First-principles data

* CdZnAs4 (F222): r2SCANh V/N 23.3 Å³ per atom
* La7Mo7O30 (No. 148): r2SCAN+U V/N 13.2 Å³ per atom